Within r²SCAN-D4/SMD//B3LYP-D4, the aqueous cleavage of the Si-O bond of SiF3-OSi(NH2)3 (a cluster model of silicon oxynitride) by F⁻ (3 further explicit waters, etchant at 1 mol/L, an alternative to the lowest path found, associative path) (remark: this method missed its lab check; rough, as a constrained structure stands in for a saddle) is found to have a Gibbs energy barrier at 25 °C (largest rise from the reactants or any minimum reached first) of 47.2 kJ/mol.
Si–N bond cleavage in Si(OH)3-NHCH3 (a cluster model of SiCN) by F⁻ in aqueous solution (3 further explicit waters, etchant at 1 mol/L, associative path) was studied in DLPNO-CCSD(T)/CBS//B3LYP-D4 plus ωB97M-V/SMD solvation (remark: this method missed its lab check; ωB97M-V's Si-N barriers are far below those from measured etch rates), where its Gibbs energy barrier at 25 °C (largest rise from the reactants or any minimum reached first) equals 43.5 kJ/mol and its log10 of the Eyring rate per bond in s⁻¹ (25 °C, 1 mol/L of etchant) equals 5.2.
Within PBE0-D3(BJ)/SMD//B3LYP-D4, the wet chemical oxidation of the Si-Si bond of Si(OH)3-SiH3 (Si cluster model) with aqueous H2O2 (3 further explicit waters, etchant at 1 mol/L, multistep oxidation) (remark: this method missed its lab check) is found to have a Gibbs energy barrier at 25 °C (largest rise from the reactants or any minimum reached first) of 88.9 kJ/mol and a log10 of the Eyring rate per bond in s⁻¹ (25 °C, 1 mol/L of etchant) of -2.8.
Within ωB97M-V/SMD//B3LYP-D4, the aqueous cleavage of the Si-O bond of Si(OH)3-OSi(OH)3 (a cluster model of SiO2) by HF2⁻ with NH4⁺ (3 further explicit waters, etchant at 1 mol/L, its parts already together, associative path) (remark: this method missed its lab check) is found to have a Gibbs energy barrier at 25 °C (largest rise from the reactants or any minimum reached first) of 36.7 kJ/mol and a log10 of the Eyring rate per bond in s⁻¹ (25 °C, 1 mol/L of preassociated etchant) of 6.4.
Within r²SCAN-D4/SMD//B3LYP-D4, Si–O bond cleavage in SiF3-OSi(OH)F2 (a cluster model of SiO2) by F⁻ in aqueous solution (3 further explicit waters, etchant at 1 mol/L, an alternative to the lowest path found, associative path) (remark: this method missed its lab check; rough, as a constrained structure stands in for a saddle; the vibrations don't confirm a saddle) is found to have a Gibbs energy barrier at 25 °C (largest rise from the reactants or any minimum reached first) of 41.2 kJ/mol.
the scission of the Si–O bond in the borosilicate glass model cluster SiF3-OB(OH)2 by aqueous HF2⁻ (3 further explicit waters, etchant at 1 mol/L, associative path) was studied in ωB97M-V/C-PCM//B3LYP-D4 (remark: this method missed its lab check), where its Gibbs energy barrier at 25 °C (largest rise from the reactants or any minimum reached first) equals 21.1 kJ/mol and its log10 of the Eyring rate per bond in s⁻¹ (25 °C, 1 mol/L of etchant) equals 9.1.
Within r²SCAN-D4/SMD//B3LYP-D4, the aqueous HF + H3O⁺ etch step on an oxidized Ta nitride surface (cluster TaO(OH)2-NHTaO(OH)2, Ta-N bond broken) (3 further explicit waters, etchant at 1 mol/L, its parts already together, a path on which the metal first binds the new group) (remark: this method missed its lab check; the metal has fewer neighbors than in many solids, so may react far more easily than its film; the metal may hold too few waters; ωB97M-V's barriers on metals are below measured ones; forms with a further bridge, which can be much lower, were left out) is found to have a Gibbs energy barrier at 25 °C (largest rise from the reactants or any minimum reached first) of 51.3 kJ/mol and a log10 of the Eyring rate per bond in s⁻¹ (25 °C, 1 mol/L of preassociated etchant) of 3.8.
Within ωB97M-V/SMD//B3LYP-D4, Si–O bond scission in aqueous Si(OH)2F-OSiH3, a molecular model of SiO2, by H2O with the aid of NH3 (3 further explicit waters, etchant at 1 mol/L, associative path) (remark: this method missed its lab check) is found to have a Gibbs energy barrier at 25 °C (largest rise from the reactants or any minimum reached first) of 45.1 kJ/mol, a log10 of the Eyring rate per bond in s⁻¹ (25 °C, 1 mol/L of etchant) of 4.9 and a log10 of the second-order Eyring rate constant per bond in L mol⁻¹ s⁻¹ (25 °C, dilute limit) of 4.9.
Within DLPNO-CCSD(T)/CBS//B3LYP-D4 plus ωB97M-V/SMD solvation, Si–O bond cleavage in SiF3-OSiH3 (a cluster model of SiO2) by F⁻ in aqueous solution (3 further explicit waters, etchant at 1 mol/L, associative path) (remark: this method missed its lab check; rough, as its top isn't a saddle) is found to have a Gibbs energy barrier at 25 °C (largest rise from the reactants or any minimum reached first) of 56.2 kJ/mol and a log10 of the Eyring rate per bond in s⁻¹ (25 °C, 1 mol/L of etchant) of 3.0.
Within LC-ωPBE-D3(BJ)/SMD//B3LYP-D4, aqueous Si–N cleavage in a silicon nitride cluster model (ring Si(NH2)2NH(SiH2NH)2, site Si(NH2)2-NH, etching species OH⁻) (3 further explicit waters, etchant at 1 mol/L, an alternative to the lowest path found, associative path) (remark: this method missed its lab check; ωB97M-V's Si-N barriers are far below those from measured etch rates) is found to have a Gibbs energy barrier at 25 °C (largest rise from the reactants or any minimum reached first) of 69.7 kJ/mol.
Ge-O bond breaking by OH⁻(aq) in GeO2 modeled as a GeCl3-OGeH3 cluster (3 further explicit waters, etchant at 1 mol/L, associative path) was studied in ωB97M-V/SMD//B3LYP-D4 (remark: this method missed its lab check), where its Gibbs energy barrier at 25 °C (largest rise from the reactants or any minimum reached first) equals 48.7 kJ/mol and its log10 of the Eyring rate per bond in s⁻¹ (25 °C, 1 mol/L of etchant) equals 4.3.
the Si-C bond-breaking step in wet etching of low-k OSG (modeled by the Si(OH)3-CH3 cluster) by aqueous F⁻ (3 further explicit waters, etchant at 1 mol/L, associative path) was studied in ωB97M-V/SMD//B3LYP-D4 (remark: this method missed its lab check), where its Gibbs energy barrier at 25 °C (largest rise from the reactants or any minimum reached first) equals 158.2 kJ/mol, its log10 of the Eyring rate per bond in s⁻¹ (25 °C, 1 mol/L of etchant) equals -14.9 and its log10 of the second-order Eyring rate constant per bond in L mol⁻¹ s⁻¹ (25 °C, dilute limit) equals -14.9.
the aqueous cleavage of the Si-O bond of Si(OH)F2-OH by H3PO4 (3 further explicit waters, etchant at 1 mol/L, associative path) was studied in ωB97M-V/C-PCM//B3LYP-D4 (remark: this method missed its lab check), where its Gibbs energy barrier at 25 °C (largest rise from the reactants or any minimum reached first) equals 30.8 kJ/mol and its log10 of the Eyring rate per bond in s⁻¹ (25 °C, 1 mol/L of etchant) equals 7.4.
the breaking of the silicon-hydrogen bond in Si(GeH3)(OH)2-H (a molecular model of SiGe) by the F⁻ ion in water (3 further explicit waters, etchant at 1 mol/L, associative path) was studied in r²SCAN-D4/SMD//B3LYP-D4 (remark: this method missed its lab check), where its Gibbs energy barrier at 25 °C (largest rise from the reactants or any minimum reached first) equals 54.6 kJ/mol and its log10 of the Eyring rate per bond in s⁻¹ (25 °C, 1 mol/L of etchant) equals 3.2.
the aqueous-phase reaction of OH⁻ and N(CH3)4⁺ with the silicon cluster model Si(SiH3)F2-SiH3 that breaks the Si–Si bond (3 further explicit waters, etchant at 1 mol/L, its parts already together, associative path) was studied in r²SCAN-D4/SMD//B3LYP-D4 (remark: this method missed its lab check), where its Gibbs energy barrier at 25 °C (largest rise from the reactants or any minimum reached first) equals 43.8 kJ/mol and its log10 of the Eyring rate per bond in s⁻¹ (25 °C, 1 mol/L of preassociated etchant) equals 5.1.
Within r²SCAN-D4/SMD//B3LYP-D4, the aqueous cleavage of the Si-O bond of Si(OH)F2-OH by OH⁻ (3 further explicit waters, etchant at 1 mol/L, associative path) (remark: this method missed its lab check) is found to have a Gibbs energy barrier at 25 °C (largest rise from the reactants or any minimum reached first) of 62.1 kJ/mol and a log10 of the Eyring rate per bond in s⁻¹ (25 °C, 1 mol/L of etchant) of 1.9.